First-principles data

monoclinic CaN3H13B2 in P21/c, No. 14
functional: r2SCAN+rVV10 shifted to the HSE06 gap
onset of direct absorption at 1 per μm: 6.22 eV
computed onset above band gap: 0.18 eV
onset of direct absorption at 10 per μm: 6.91 eV
direct absorption at 589 nm: 0.00 per μm
efficiency of an ideal solar cell 0.5 μm thick by direct absorption: 0.0 %

monoclinic VNaOF4 in P21/c, No. 14
functional: r2SCAN shifted to the HSE06 gap
onset of direct absorption at 1 per μm: 5.45 eV
computed onset above band gap: 0.08 eV
onset of direct absorption at 10 per μm: 6.23 eV
direct absorption at 589 nm: 0.00 per μm
efficiency of an ideal solar cell 0.5 μm thick by direct absorption: 0.0 %

monoclinic Fe3MnCa4O10 in P21/c, No. 14
functional: r2SCAN+U shifted to the HSE06 gap
onset of direct absorption at 1 per μm: 3.18 eV
computed onset above band gap: 0.53 eV
onset of direct absorption at 10 per μm: 3.99 eV
direct absorption at 589 nm: 0.00 per μm
efficiency of an ideal solar cell 0.5 μm thick by direct absorption: 3.7 %

tetragonal CuAlCl4 (cuprous aluminum chloride) in P-42c, No. 112
functional: r2SCAN shifted to the HSE06 gap
onset of direct absorption at 1 per μm: 4.72 eV
computed onset above band gap: 0.23 eV
onset of direct absorption at 10 per μm: 5.96 eV
direct absorption at 589 nm: 0.00 per μm
efficiency of an ideal solar cell 0.5 μm thick by direct absorption: 0.0 %

monoclinic C18H14O4S3 in P21, No. 4
functional: r2SCAN+rVV10 shifted to the HSE06 gap
onset of direct absorption at 1 per μm: 3.48 eV
computed onset above band gap: 0.04 eV
onset of direct absorption at 10 per μm: 3.73 eV
direct absorption at 589 nm: 0.00 per μm
efficiency of an ideal solar cell 0.5 μm thick by direct absorption: 1.3 %

TmAc2ScS6 in P21/c
functional: r2SCAN shifted to the HSE06 gap
remark: 4f levels left out
onset of direct absorption at 1 per μm: 3.29 eV
computed onset above band gap: 0.16 eV
onset of direct absorption at 10 per μm: 3.66 eV
direct absorption at 589 nm: 0.00 per μm
efficiency of an ideal solar cell 0.5 μm thick by direct absorption: 2.4 %

triclinic Ti6ScBi7O24 in P1, No. 1
functional: r2SCAN shifted to the HSE06 gap + SOC
onset of direct absorption at 1 per μm: 3.98 eV
computed onset above band gap: 0.49 eV
onset of direct absorption at 10 per μm: 4.31 eV
direct absorption at 589 nm: 0.00 per μm
efficiency of an ideal solar cell 0.5 μm thick by direct absorption: 0.1 %

monoclinic C3H4N4O in P21/c, No. 14
functional: r2SCAN+rVV10 shifted to the HSE06 gap
onset of direct absorption at 1 per μm: 5.34 eV
computed onset above band gap: 0.10 eV
onset of direct absorption at 10 per μm: 5.46 eV
direct absorption at 589 nm: 0.00 per μm
efficiency of an ideal solar cell 0.5 μm thick by direct absorption: 0.0 %